transition-state theory on rev-vdW-DF2//r²SCAN+rVV10 gives the reaction [S]* + HfCp(NMe2)3 → NMe2* + [S]Hf(C5H5)(NMe2)2* (HfCp(NMe2)3 = (cyclopentadienyl)tris(dimethylamido)hafnium) at a full inhibitor layer of butanethiol (bound by BuSH → C4H9* + S* + ½ H2; 2.7 per nm²) on pristine W(110) (1.48 nm² cell, gas at 10 Pa) (remark: not checked against measurements; from a constrained structure, not a true saddle; with estimated vibrations) a log10 of the first-order rate constant for reaction of the adsorbed species, in s⁻¹, at 250 °C of -11.5.
transition-state theory on optB88-vdW//r²SCAN+rVV10 gives the reaction N-H* + Hf(MeCp)2Me(OMe) → N-Hf(MeCp)2Me* + MeOH (Hf(MeCp)2Me(OMe) = methoxo(methyl)bis(methylcyclopentadienyl)hafnium) at a full inhibitor layer of acetylacetone (enol) (bound by Hacac + NH2* → C5H7O2* + NH3; 3.4 per nm²) on amorphous Si3N4 with 4.3 NH2 and 4.3 NH per nm² (1.16 nm² cell, gas at 10 Pa) (remark: not checked against measurements; from a constrained structure, not a true saddle; its edge-sharing tetrahedra may be unusually reactive; one patch of a glass that a learned potential made; the slab has a lower form; with estimated vibrations) a log10 of the first-order rate constant for reaction of the adsorbed species, in s⁻¹, at 250 °C of -71.8.
transition-state theory on optB88-vdW//r²SCAN+rVV10 gives the reaction Hf(NEtMe)4 → HfC12H32N4(H)* (in which the surface's O-H bond parts, with what it took from the surface in brackets; Hf(NEtMe)4 = tetrakis(ethylmethylamido)hafnium) at a full inhibitor layer of acetylacetone (enol) (bound by Hacac + OH* → C5H7O2* + H2O; 3.3 per nm²) on a-HfO2 with a surface OH coverage of 6.7 per nm² (1.19 nm² cell, gas at 10 Pa) (remark: not checked against measurements; crowded by its periodic images; one patch of a glass that a learned potential made; with estimated vibrations) a log10 of the first-order rate constant for reaction of the adsorbed species, in s⁻¹, at 250 °C of -3.9.
transition-state theory on optB88-vdW//r²SCAN+rVV10 gives the reaction [C6H6N]* + RuCp2 → C5H5* + [C6H6N]Ru(C5H5) (RuCp2 = bis(cyclopentadienyl)ruthenium) at a full inhibitor layer of aniline (bound by aniline → C6H6N* + ½ H2; 4.5 per nm²), less one molecule per cell, on pristine TiN(100) (1.78 nm² cell, gas at 10 Pa) (remark: not checked against measurements; from a constrained structure, not a true saddle; with estimated vibrations) a log10 of the first-order rate constant for reaction of the adsorbed species, in s⁻¹, at 250 °C of -35.1.